DFT results

crystal  symmetry  case  theory  result
ordered Mg0.25Hg0.75Se0.25Te0.75  R3m, no. 160  -  HSE06  calculated smallest direct gap 0.166 eV
Cd5ZnTe6 (10-10)  P31m, no. 157  t_film = 20.4 Å  HSE06  calculated smallest direct gap 1.960 eV
MgCd2Se3 (010)  Imm2, no. 44  t_film = 6.4 Å  HSE06  calculated smallest direct gap 2.776 eV
Sr5O4  I4/m  -  HSE06  calculated smallest direct gap 1.460 eV; hole mass (harmonic mean over directions) 0.595 m_e
InAsF6  R-3  (11-20) surface, 7.6 Å film  HISS+SOC  calculated smallest direct gap 5.493 eV
NaLi2Sb (110)  Fm-3m, no. 225  t_film = 16.7 Å  MS0  calculated smallest direct gap 1.214 eV
Y2Ge3N4O3  -  slab cut parallel to the (100) plane, ~8 Å thick, indexed on the ordered crystal's axes, outermost N replaced by Sb  HSE06  calculated smallest direct gap 0.813 eV
ordered Ga0.25Al0.75As0.75Sb0.25 (11-20)  P3m1, no. 156  t_film = 10.2 Å  HSE06  calculated smallest direct gap 1.834 eV